Simulation summary

Compound & System & Method & Remark & Energy cost of removal at the easiest site found, with any ligands abstracted from the surface [eV] \\
\hline
Si₀.₅Ge₀.₅(100)-(2×1), one H per dimer atom, with 3.3 HF nm⁻² adsorbed & removal of one surface atom as GeH2(g), 1.23 nm² cell & RPBE//r²SCAN+rVV10 & not checked against measurements; a rebuilt layer, which a real surface needn't reach; an upper bound; one random arrangement of the alloy & 1.91 \\
(2×1)-reconstructed Si(100) with one H on every dimer atom after H→I exchange of 1.7 per nm² & removal of one surface atom as SiI2(g), 1.18 nm² cell & rev-vdW-DF2//r²SCAN+rVV10 & not checked against measurements; an upper bound & 5.66 \\